First-principles data

According to HSE06 on r2SCAN geometries, an In atom (bonded to 5 O; 3.99 Å from the defect) at an O vacancy holding one H (charge +1; as H on metal; the missing O was bonded to 1 Ga and 3 Zn; nearest metals Ga at 1.7 Å, Zn at 2.0 Å, Zn at 2.3 Å, Zn at 2.6 Å and Ga at 3.8 Å) in InGaZnO4 in a low-density amorphous state at 4.75 g/cm³ (remark: such values missed their lab check, which had only other elements; a learned potential made the glass) has a nuclear quadrupole interaction constant C_Q(¹¹⁵In) of 254 MHz. At the ωB97M-V//r2SCAN+rVV10 level, the reaction O-H* + Ru(cymene)(chd) → O-Ru(cymene)(chd·H)* (Ru(cymene)(chd) = (1,3-cyclohexadiene)(p-cymene)ruthenium) at a full inhibitor layer of (dimethylamino)trimethylsilane (bound by SiMe3(NMe2) + H* → SiC3H9* + C2H7N; 2.8 per nm²), less one molecule per cell, on amorphous SiO2 with 4.1 OH per nm² (1.45 nm² cell) (remark: not checked against measurements; one patch of a glass that a learned potential made; the slab has a lower form) shows a final-state energy with products adsorbed, relative to reactants at infinite separation of -0.40 eV.